DFT results

Hg₃Bi₂ in P3̄m1 | GGA-PBEsol | electronic density of states near the Fermi level (within about 0.2 eV): 0.341 states/eV per atom
CoNi₄Si₁₀ in R3̄m, -1.5% uniaxial strain along [0001] | DFT-LDA | electronic density of states near the Fermi level (within about 0.4 eV): 0.219 states/eV per atom | energy relative to the unstrained structure: 2.311 meV atom⁻¹ | applied uniaxial stress (σ > 0 for tension): -4.099 GPa